Computed values

Compound  System  Method  Remark  Result
the aqueous cleavage of the Ti-N bond of Ti(OOH)(OH)2-NHTi(OH)3 (a cluster model of titanium nitride in peroxide) by H3PO4  3 further explicit waters, etchant at 1 mol/L, a path on which the metal first binds the new group  ωB97M-V/C-PCM//B3LYP-D4  this method missed its lab check; in ωB97M-V/SMD it lies below a neighboring minimum, so is no barrier from that side; includes the metal's uptake of water; the metal may hold too few waters; forms with a further bridge, which can be much lower, were left out  ΔG(separated reactants → TS2) at 25 °C (H transfer) 30.1 kJ/mol
aq. H2O2 oxidation of Ge(OH)3-SnH3 (Ge-Sn bond, GeSn cluster model)  extra explicit H2O: 3, etchant: 1 mol/L, reaction type: multistep oxidation  ωB97M-V/C-PCM//B3LYP-D4  this method missed its lab check; probably too high, as this functional overestimates saddles with a long O-O bond  Gibbs energy of the second transition state relative to the separated reactants (Sn-O forms, Ge-Sn breaks, O-O breaks and 2 H transfers, 25 °C) 115.0 kJ/mol
the aqueous cleavage of the Ge-Si bond of GeH2(OH)-SiH3 (a cluster model of SiGe) by water  3 further explicit waters, in pure water, direct path with no adduct  r2SCAN-D4/SMD//B3LYP-D4  this method missed its lab check; in ωB97M-V/SMD it lies below a neighboring minimum, so is no barrier from that side  Gibbs free energy of TS2 (2 H transfers) relative to the separated reactants at 25 °C 130.8 kJ/mol
the aqueous cleavage of the Si-F bond of Si(OH)3-F by water (helped by F⁻)  3 further explicit waters, etchant at 1 mol/L, associative path  PBE0-D3(BJ)/SMD//B3LYP-D4  this method missed its lab check; the vibrations don't confirm a saddle  ΔG(separated reactants → TS2) at 25 °C (H transfer) 34.2 kJ/mol
the aqueous cleavage of the Si-C bond of Si(OSiH3)(OH)2-CH3 (a cluster model of a low-k organosilicate) by acid hydrolysis with H3O⁺  3 further explicit waters, etchant at 1 mol/L, dissociative path  PBE0-D3(BJ)/SMD//B3LYP-D4  this method missed its lab check; no saddle was found, so a constrained structure stands in for it; in ωB97M-V/SMD it lies below a neighboring minimum, so is no barrier from that side; probably too high, as the hydronium must stay beside the bond  free energy of the second transition state (Si–O bond formation and hydrogen transfer) with respect to the isolated reactants at 25 °C 155.7 kJ/mol
the aqueous cleavage of the Zr-N bond of Zr(OH)3-NHZr(OH)3 (a cluster model of the oxidised surface of a nitride of Zr) by HF with H3O⁺  3 further explicit waters, etchant at 1 mol/L, its parts already together, a path on which the metal first binds the new group  PBE0-D3(BJ)/SMD//B3LYP-D4  this method missed its lab check; no saddle was found, so a constrained structure stands in for it; includes the metal's uptake of water; the metal may hold too few waters; forms with a further bridge, which can be much lower, were left out  free energy of the second transition state (Zr–N bond breaking) relative to the isolated reactants at 25 °C -147.6 kJ/mol
Si–N bond cleavage in the silicon oxynitride cluster model Si(OSiH3)(NH2)2-NHSiH3 by F⁻ in aqueous solution  3 extra explicit H2O, [etchant] = 1 M, associative pathway  ωB97M-V/C-PCM//B3LYP-D4  this method missed its lab check; in ωB97M-V/SMD it lies below a neighboring minimum, so is no barrier from that side  ΔG(separated reactants → TS2) at 25 °C (H transfer) 70.3 kJ/mol
the aqueous cleavage of the Si-C bond of Si(CH2SiH3)(OH)2-CH2SiH3 (a cluster model of SiC or SiCO) by acid hydrolysis with H3O⁺  3 further explicit waters, etchant at 1 mol/L, direct path with no adduct  ωB97M-V/C-PCM//B3LYP-D4  this method missed its lab check; no saddle was found, so a constrained structure stands in for it; probably too high, as the hydronium must stay beside the bond  Gibbs energy of the second transition state relative to the separated reactants (Si-O forms and Si-C breaks, 25 °C) 151.5 kJ/mol
NH3-promoted Si–N hydrolysis of the silicon nitride model cluster Si(OH)3-NHSiH3 in water  3 extra explicit H2O, [etchant] = 1 M, associative pathway  LC-ωPBE-D3(BJ)/SMD//B3LYP-D4  this method missed its lab check; in ωB97M-V/SMD it lies below a neighboring minimum, so is no barrier from that side  ΔG(separated reactants → TS2) at 25 °C (H transfer) 50.7 kJ/mol; G(TS4) − G(separated reactants) for Si-N cleavage at 25 °C 33.8 kJ/mol
Ga(OH)2(H2O)–AsH2 + H2O (aqueous Ga–As cleavage, GaAs cluster model)  hydrolysis in pure H₂O, 2 explicit waters in addition to the reactants  LC-ωPBE-D3(BJ)/SMD//B3LYP-D4  this method missed its lab check; in ωB97M-V/SMD it lies below a neighboring minimum, so is no barrier from that side; includes the metal's uptake of water; the metal may hold too few waters  free energy of the second transition state (Ga–As bond breaking) relative to the isolated reactants at 25 °C 24.2 kJ/mol
the aqueous cleavage of the Ge-O bond of Ge(OH)2F-OSiH3 (a cluster model of SiGe's oxide) by HCl  3 further explicit waters, etchant at 1 mol/L, its parts already together, associative path  LC-ωPBE-D3(BJ)/SMD//B3LYP-D4  this method missed its lab check; in ωB97M-V/SMD it lies below a neighboring minimum, so is no barrier from that side  ΔG(separated reactants → TS2) at 25 °C (H transfer) 16.5 kJ/mol
the aqueous cleavage of the Si-O bond of SiF3-OSi(NH2)3 (a cluster model of silicon oxynitride) by acid hydrolysis with H3O⁺  3 further explicit waters, etchant at 1 mol/L, associative path  PBE0-D3(BJ)/SMD//B3LYP-D4  this method missed its lab check; in ωB97M-V/SMD it lies below a neighboring minimum, so is no barrier from that side  ΔG(separated reactants → TS2) at 25 °C (H transfer) -17.6 kJ/mol
scission of the Si-N bond of Si(NH2)2F-NHSiH3 (a Si3N4 model cluster) by OH⁻ in aqueous solution  1 further explicit water, etchant at 1 mol/L, associative path  ωB97M-V/SMD//B3LYP-D4  this method missed its lab check; in ωB97M-V/SMD it lies below a neighboring minimum, so is no barrier from that side; with so few waters the separated reactants lie too high, so the etchant seems too reactive  ΔG(separated reactants → TS2) at 25 °C (H transfer) 16.6 kJ/mol; relative Gibbs energy of TS3 (Si-N scission and H transfer, 25 °C, separated reactants = 0) 15.2 kJ/mol
aqueous reaction between the HF2⁻ anion and SiH3-Br that breaks the Si–Br bond  3 extra explicit H2O, [etchant] = 1 M, associative pathway  DLPNO-CCSD(T)/CBS//B3LYP-D4 plus ωB97M-V/SMD solvation  this method missed its lab check; no saddle was found, so a constrained structure stands in for it  free energy of the second transition state (Si–Br bond breaking) relative to the isolated reactants at 25 °C -13.6 kJ/mol
aqueous Si-N acid hydrolysis of Si(NH2)F2-NHSiH3 (SiN cluster model) with H3O⁺  3 extra explicit H2O, [etchant] = 1 M, associative pathway  ωB97M-V/SMD//B3LYP-D4  this method missed its lab check; in ωB97M-V/SMD it lies below a neighboring minimum, so is no barrier from that side  ΔG(separated reactants → TS2) at 25 °C (H transfer) -10.5 kJ/mol
the aqueous cleavage of the Si-O bond of Si(OSiH3)3-OSiH3 (a cluster model of SiO2) by HF  3 further explicit waters, etchant at 1 mol/L, associative path  ωB97M-V/SMD//B3LYP-D4  this method missed its lab check; in ωB97M-V/SMD it lies below a neighboring minimum, so is no barrier from that side  ΔG(separated reactants → TS2) at 25 °C (H transfer) 52.3 kJ/mol; Gibbs free energy of TS3 (Si-O bond cleavage) relative to the separated reactants at 25 °C 50.2 kJ/mol